Simulation summary

rev-vdW-DF2 predicts that the surface reaction cyclo[C(CHC)CHCHCHCHCH](ads) → cyclo[C(CHC)CHCCHCHCH](ads) + H(ads) on Ru(10-11) has a C-H bond length in the transition state (breaking bond) of 1.64 angstrom, a magnitude of the imaginary vibrational wavenumber at the saddle point, slab kept rigid of 866 cm-1, a q_ads(TS), net Bader charge of -1.21 e and a ZPE(TS) − ZPE(reactant state) of -0.21 eV.